DFT-PBE predicts that SrHfO2F2 (space group R3m, #160) has a ρ of 6.840 g/cm³, an average nearest-neighbour interatomic distance of 2.194 Å, an a-axis lattice constant of 3.800 Å, a c of 19.58 Å and a mean distance d_avg of the 8 nearest atoms from the Sr site of 2.540 Å.
DFT-r2SCAN predicts that TlYS2 (space group R-3m) has a ρ of 5.660 g/cm³, an average nearest-neighbour interatomic distance of 2.877 Å, an a-axis lattice constant of 4.018 Å, a c of 22.50 Å and a mean distance d_avg of the 6 nearest atoms from the Y site of 2.756 Å. Experimentally, TlYS2 (R-3m) has a = 4.04, c = 22.47 Å (alpha-NaFeO2 type).
DFT-PBEsol gives IrCu (space group P-6m2) a ρ of 16.34 g/cm³, an average nearest-neighbour interatomic distance of 2.626 Å, an a-axis lattice constant of 2.652 Å, a c of 4.267 Å and a mean distance d_avg of the 12 nearest atoms from the Ir site of 2.639 Å.
DFT-PBEsol gives Ni3Cd3S4 (space group Pm, #6) a ρ of 5.545 g/cm³, an average nearest-neighbour interatomic distance of 2.275 Å, an a-axis lattice constant of 6.833 Å, a b-axis length of 3.939 Å, a c of 7.489 Å and a conventional unit cell angle β of 107.6 °.